First-principles data

Crystal  Space group  System  Method  Result
BeCu2Se4Sn  I-4, tetragonal  -  evGW@r2SCAN  calculated band-gap energy 1.0 eV
MgS3SeZn3  Amm2, orthorhombic  (001)-plane biaxial strain: -3%  DFT (LDA)  cell volume per atom 20 Å3/atom
As3Ba2Bi2Sb  P1, triclinic  -  DFT-r2SCAN  mass per unit volume 6.448 g/cm³; mean distance to the closest neighbouring atom 2.780 Å; lattice parameter along the a axis 5.259 Å; unit-cell edge length b 7.635 Å; c-axis lattice parameter 7.853 Å; mean nearest-neighbour (NN) distance of arsenic for a coordination number of 2 2.624 Å
SeTa2Te3  P-3m1, trigonal  -  r2SCAN+D3(BJ)  cell volume per atom 26 Å3/atom